Computed values

r2SCAN+SOC run on Sr2CaAg2Al7 (C2/m), Cd_Al (6-fold site), 1 in 21 (remark: doubtful: it includes the strain energy of another functional's geometry) finished: substitution energy = 0.16 eV
DFT (LDA) run on (1 0 1)-oriented PtAu4Cu5 surface (P4/mmm), 11.0 Å film (remark: doubtful) finished: density of states within about 0.2 eV of the Fermi level = 0.395 states/eV per atom
PET-MAD-S 1.6 (machine-learned potential) run on La3IrPt2 (C2/m) (remark: without LO-TO splitting) finished: highest zone-center phonon frequency = 147 cm⁻¹
SevenNet-0 (machine-learned potential) run on (1 0 0)-oriented Ga5PAs4 surface (Imm2), 4.0 Å film finished: surface energy = 0.45 J/m²